a-HfO2 with a surface OH coverage of 6.7 per nm², MoCl5 adsorbed on a full inhibitor layer of bis(dimethylamino)dimethylsilane (bound by SiMe2(NMe2)2 + H* → SiC4H12N* + C2H7N; 1.7 per nm²), less one molecule per cell,, slab cell with a surface area of 1.19 nm²
functional: transition-state theory on HSE06-D3(BJ)//r²SCAN+rVV10
remark: not checked against measurements; its electronic state is in doubt; one patch of a glass that a learned potential made; with estimated vibrations
kB T² d ln k_des/dT for molecular desorption at 400 °C: 1.05 eV
log10(k_des/s⁻¹) for molecular desorption at 250 °C: 8.9
log10(k_des/s⁻¹) for molecular desorption at 400 °C: 11.2
log10(k_des/s⁻¹) for molecular desorption at 550 °C: 12.6